| crystal | symmetry | method | result |
|---|---|---|---|
| hexagonal AlAuY | #187 | r2SCAN meta-GGA | shortest Au–Al bond length 2.61 Å; shortest Y–Al bond length 3.07 Å; shortest Y–Au bond length 3.14 Å |
| monoclinic BaAgC2O6 | #15 | r2SCAN meta-GGA | shortest C–O bond length 1.26 Å; shortest Ag–O bond length 2.18 Å; shortest Ba–O bond length 2.71 Å |